A freestanding 1.88 nm (101) film of HfAl3 (I4/mmm) (D0₂₂ structure, 21 atomic layers, Al-terminated on both faces with the cut 0.90 Å above the next Al layer) was studied in r²SCAN (remark: not checked against measurements; partly reconstructed from the ideal cut), where its energy per atom relative to the bulk crystal at 0 K (excess atoms referenced to Al metal) equals 0.171 eV atom⁻¹ and its 0 K surface excess energy per nominal area with a metallic Al reservoir for off-stoichiometric atoms equals 1.51 J/m².

Within r²SCAN, zinc-blende SiC (3C, F-43m) with 3.12% Mn substitution on the C sublattice (1.5×10²¹ dopants/cm³) (dopants neutral and periodically arranged, cell fixed at undoped r2SCAN, Wyckoff site symmetry m, no SOC) (remark: not checked against measurements; another form is close in energy, and other methods may prefer it) is found to have a doping-induced conduction band edge shift (aligned at the host cores) of 0.250 eV, an unfolded spectral weight of the conduction band minimum of 67 %, a Mn contribution to the conduction band minimum of 25 % and a CBM spin splitting (minority − majority) of -0.017 eV.

an atomic Cl adsorbate on the Si termination of NiSi2(111) after preadsorption of I to an areal density of 6.1 atoms/nm² (1.15 nm² of surface per periodic cell) was studied in r2SCAN+rVV10//rev-vdW-DF2 (remark: the same calculation in rev-vdW-DF2 missed its lab check on clean surfaces), where its adsorption energy E_ads (negative = bound) equals -3.43 eV and its adsorption energy penalty vs. the clean surface (positive = weaker binding) equals 0.24 eV.

Within RPBE on r2SCAN+rVV10 geometries, a shorted capacitor of wurtzite Zn0.67Mg0.33O (0001) between B-ended ZrB2(0001) electrodes (8 cation planes thick, ordered alloy with zigzag chains of the rarer cation, AlB2-type ZrB2 strained to fit the film, abrupt single-domain model) (remark: the same calculation in r2SCAN+rVV10 missed its lab check; carriers spilled into the film in r2SCAN+rVV10, so barriers and fields reflect a pinned band edge, not the interface; includes any change in the interface's bonding) is found to have an n-type Schottky barrier for P away from the electrode relative to P toward it of -2.15 eV.

gaseous TaF5(OH2) (name: aquapentafluorotantalum) was studied in binary-encounter-Bethe (BEB) theory on Hartree-Fock orbitals with an ωB97M-V threshold (remark: not checked against measurements), where its total electron-impact ionization cross section at 15 eV equals 0.0260 Å² and its total electron-impact ionization cross section at 20 eV equals 0.656 Å².

the gas-phase ligand exchange HfH(CH3O)3 + AlH3 → HfH2(CH3O)2 + AlH2(CH3O) was studied in CCSD(T)//ωB97X-D3(BJ) (remark: not checked against measurements; the saddle lies below the separated products; its basis overbinds saddles with such heavy atoms, so the barrier is probably too low), where its activation enthalpy at 298 K relative to the separated reactants on the singlet surface equals -52.4 kJ mol⁻¹.

A Zn–H defect pair (Zn_In–H_i) in bixbyite In2O3 (on In bonded to 6 O at 2.19 Å on average, magnetization 1 μB per cell at charge +1 and 0 μB per cell at charge 0, not the lowest-energy form at charge +1) was studied in HSE06 (remark: such energies were too low in their lab check), where its vertical emission energy for radiative electron capture at charge state +1 equals 1.71 eV.

An N atom (bonded to 1 Si at 1.94 Å and 3 Ga at 1.98 to 2.12 Å; 1.9 Å from the defect's centre; 0.6 Å into the GaN from the interface at the N face (000-1) of GaN) at a Si dangling bond (backed by three N) (charge +1; 0.6 Å into the amorphous Si3N4 from the interface at the N face (000-1) of GaN) in a stack of Si3N4 on the polar faces of GaN was studied in HSE06 (remark: one small model of the interface), where its ground-state N partial charge from intrinsic atomic orbitals equals -0.89 e.

Within transition-state theory with Eckart tunneling on PW6B95-D3(BJ)//ωB97X-D3(BJ), the vapor-phase conversion of Ru(CH2CHCH2)2 into RuH(CH2CHCH2)2(OH) via H2O oxidative addition (remark: the same calculation in ωB97M-V missed its lab check on rates; may be far slower at low pressure) is found to have a log₁₀[k∞(100 °C)/(cm³ molec⁻¹ s⁻¹)] of -19.5, a log₁₀[k∞(200 °C)/(cm³ molec⁻¹ s⁻¹)] of -18.3, a log₁₀[k∞(300 °C)/(cm³ molec⁻¹ s⁻¹)] of -17.5 and a log₁₀[k∞(400 °C)/(cm³ molec⁻¹ s⁻¹)] of -16.9.

One impact of a neutral 25 eV C atom on β-phase Si3N4(0001), clean and reconstructed (0° off-normal, 0 K slab, initial line of flight 1.78 Å from N (z = 0.8 Å) and 0.46 Å from Si (z = 1.9 Å), depth z positive into the slab from the outermost host atom) was studied in r2SCAN molecular dynamics (remark: one trajectory, not a mean), where its kinetic energy of the projectile at t = 20.5 fs equals 6.86 eV, its kinetic energy of the projectile at t = 26.3 fs equals 7.84 eV, its kinetic energy of the projectile at t = 74.5 fs equals 5.78 eV, its kinetic energy of the projectile at t = 171.4 fs equals 1.54 eV, its kinetic energy of the projectile at t = 292.5 fs equals 1.80 eV and its kinetic energy of the projectile at t = 450.8 fs equals 0.51 eV.

the F-43m CdTe host with iodine incorporated at 1.56% of the tellurium lattice positions (2.3×10²⁰ cm⁻³) (without spin-orbit coupling, r2SCAN+rVV10 cell size and shape kept as before doping, periodically spaced neutral dopants) was studied in r²SCAN (remark: the same calculation in HSE06 missed its lab check), where its calculated change in Eg on adding as many electrons to the undoped host in jellium equals -0.005 eV, its absorption-edge upshift ΔE (undoped host + jellium, same electron concentration n) equals 0.846 eV, its electron optical effective mass (undoped host, same electron concentration, jellium background) equals 0.275 m_e and its unscreened ωp of the jellium-compensated pristine host at equal electron concentration equals 1.06 eV.

Within HSE06 on r2SCAN+rVV10 geometries, 1L-GaSe on polar 1L-In2Te3 (α-In2Se3 type) (2×2/√3×√3 interface, twist θ = 30°, polar sheet strained to commensurability, its P away from GaSe, contact on its CN = 6 side) (remark: not checked against measurements) is found to have a valence band maximum relative to the vacuum above (at 0.43 of the way from Γ to K in the supercell's folded zone) of -5.929 eV, a VBM weight on layer 1 from the bottom of 100 %, a VBM weight on layer 2 from the bottom of 0.00 %, a conduction band edge position at the folded-zone centre, referred to the vacuum above the upper surface of -4.600 eV, a fraction of the CBM probability density in layer 1 from the bottom of 96 % and a fraction of the CBM probability density in layer 2 from the bottom of 4 %.